## BaBiO3(001) [C2/m]/Zn2SnO4(011) [Imma] [spinel (111)] heterojunction, lattice match 4
r2SCAN+rVV10 with HSE06 band edges results
valence band discontinuity ΔEv (positive if higher in BaBiO3): 1.80 eV
conduction band discontinuity ΔEc (positive if higher in BaBiO3): -0.425 eV

## film of Ag(111) on W2C(111) (ζ-Fe2N type)
r2SCAN+rVV10 results
work of separation: 2.44 J/m²
interfacial work of adhesion (bounded above by 2γ of the metal): 2.44 J/m²
contact angle θ: 14.8 °
interfacial separation: 1.74 angstrom

## Mo(100) [Im-3m]/Zr3GeO8(001) [I-42m] interface
r2SCAN+rVV10 results
minimum atom–atom distance between film and substrate: 2.04 angstrom
interfacial dipole shift: -0.606 eV

## TiAl3(112) [I4/mmm]/TaB2(0001) [P6/mmm] interface
r2SCAN+rVV10 results
work of separation: 4.26 J/m²
minimum atom–atom distance between film and substrate: 2.61 angstrom
work function difference (TiAl3 minus TaB2): -0.701 eV

## RhF3(10-14) [R-3c]/CaO2(001) [I4/mmm] interface
r2SCAN+rVV10 results
work of separation: 1.77 J/m²
minimum atom–atom distance between film and substrate: 1.95 angstrom
interfacial dipole shift: 2.98 eV

## junction between Hg0.4375Zn0.5625Se0.875Te0.125 and InP, (110) orientation, at the in-plane lattice constant of InP
HSE06 with spin–orbit coupling results
remark: this method failed a lab check: barrier for electrons
conduction band discontinuity ΔEc (positive if higher in InP): 0.449 eV

## PbRe on ZrO2
DFT-r2SCAN results
remark: a learned potential made the glass
vacuum work function of the separated metal slab: 3.97 eV
ideal work of separation with unrelaxed surfaces: 0.344 J/m²

## YZn(100) [Pm-3m]/Ca(100) [Fm-3m] interface
r2SCAN+rVV10 results
work of separation: 1.91 J/m²
minimum atom–atom distance between film and substrate: 2.98 angstrom
work function difference (YZn minus Ca): 1.46 eV

## HgI2 on MoSi2N4
r2SCAN+rVV10 with HSE06 band edges results
remark: this method failed a lab check: barrier for holes
valence band discontinuity ΔEv (positive if higher in MoSi2N4): 0.494 eV

## junction between In0.25Al0.75As and In0.8125Al0.1875P, (110) orientation, at the in-plane lattice constant of InP
HSE06 with spin–orbit coupling results
conduction band discontinuity ΔEc (positive if higher in In0.8125Al0.1875P): -0.306 eV
valence band discontinuity ΔEv (positive if higher in In0.25Al0.75As): 0.207 eV
calculated band gap of In0.25Al0.75As: 1.71 eV
calculated band gap of In0.8125Al0.1875P: 1.61 eV

## WS2 on Mo0.25W0.75Te2
r2SCAN+rVV10 with HSE06 band edges results
conduction band discontinuity ΔEc (positive if higher in WS2): -0.174 eV

## film of Al(001) on MgF2(100) (rutile type)
r2SCAN+rVV10 results
remark: this method failed a lab check: a work of adhesion's change between two substrates
work of separation: 0.200 J/m²
interfacial work of adhesion (bounded above by 2γ of the metal): 0.200 J/m²
contact angle θ: 146 °

## MgO(100) [Fm-3m]/CoF2(110) [P42/mnm] heterojunction
r2SCAN+rVV10 with HSE06 band edges results
valence band discontinuity ΔEv (positive if higher in MgO): -0.201 eV
conduction band discontinuity ΔEc (positive if higher in MgO): 1.52 eV

## Li2S(110) [Fm-3m]/Sr2Ta2O7(010) [Cmcm] interface, lattice match 2
r2SCAN+rVV10 results
work of separation: 0.570 J/m²
minimum atom–atom distance between film and substrate: 1.92 angstrom
interfacial dipole shift: 0.494 eV

## W(110) on MoN(0001) (δ-MoN structure)
r2SCAN+rVV10 results
work of separation: 5.39 J/m²
interfacial work of adhesion (bounded above by 2γ of the metal): 5.39 J/m²
contact angle θ: 67.9 °
interfacial separation: 1.22 angstrom

## TiN(100) [Fm-3m]/Y2Si2O7(010) [C2/m] interface
r2SCAN+rVV10 results
remark: this method failed a lab check: work of separation
work of separation: 0.994 J/m²

## vertical MoTeSe/WSSe heterostructure of monolayers
HSE06 with r2SCAN's spin-orbit shift results
calculated band gap of WSSe: 1.90 eV
calculated band gap of MoTeSe: 1.59 eV

## YNi2(100) [Fd-3m]/GaN(10-10) [P63mc] interface
r2SCAN+rVV10 results
minimum atom–atom distance between film and substrate: 2.17 angstrom
interfacial dipole shift: -1.64 eV

## AlInN2(100) [Pmc21] [wurtzite (11-20)]/ZnSe(110) [F-43m] heterojunction
r2SCAN+rVV10 with HSE06 band edges results
valence band discontinuity ΔEv (positive if higher in AlInN2): -0.428 eV
conduction band discontinuity ΔEc (positive if higher in AlInN2): -0.254 eV

## Ba2TiO4(001) [P21/c]/CuGaS2(101) [I-42d] heterojunction, lattice match 2
r2SCAN+rVV10 with HSE06 band edges results
valence band discontinuity ΔEv (positive if higher in Ba2TiO4): -2.07 eV
conduction band discontinuity ΔEc (positive if higher in Ba2TiO4): 1.51 eV

## HfNi on HfSiO4
DFT-r2SCAN results
remark: a learned potential made the glass
vacuum work function of the separated metal slab: 3.49 eV
ideal work of separation with unrelaxed surfaces: 2.53 J/m²

## film of Pt(111) on HfO2(210) (polar orthorhombic hafnia structure)
r2SCAN+rVV10 results
interfacial separation: 2.00 angstrom

## Mo3Pt on HfO2
r2SCAN with HSE06 band edges results
remark: a learned potential made the glass; doubtful
Schottky barrier Φp: 3.81 eV

## Ti2O(01-11) [P-3m1]/TaN(10-10) [P-62m] interface, lattice match 2
r2SCAN+rVV10 results
work of separation: 4.43 J/m²
minimum atom–atom distance between film and substrate: 2.05 angstrom
work function difference (Ti2O minus TaN): -0.214 eV